HSE06 run on monoclinic hafnium oxide, iron at an interstitial site (Fe_i), charge +1, spin 3/2, about Ci symmetry, nucleus: Hf with 7 O at 2.03 to 2.26 Å, 4.68 Å from the atom with the most spin, mean of 2 alike (remark: hardly checked against measurements for such a metal; the isotropic part lacks core polarization) finished: ¹⁷⁷Hf A-tensor eigenvalue of smallest magnitude = 0.58 MHz, principal component of A(¹⁷⁷Hf) with the second-largest magnitude = 0.60 MHz, largest-magnitude principal value of the ¹⁷⁷Hf hyperfine tensor = 0.96 MHz